CO2 adsorbed on W(110); rev-vdW-DF2; smallest bond length between O of the adsorbate and W of the surface 2.11 Å; smallest bond length between C of the adsorbate and W of the surface 2.10 Å; longest O-C bond length in the adsorbate 1.40 Å
tricarbonyl(1,3-cyclohexadiene)ruthenium adsorbed on bare monoclinic WO3(001), undissociated, 0.92 molecules/nm²; r2SCAN+rVV10; shortest O_ads–W_surf bond distance 2.62 Å; maximum adsorption-induced Ru–C bond length change -0.018 Å; maximum adsorption-induced C–O bond length change 0.012 Å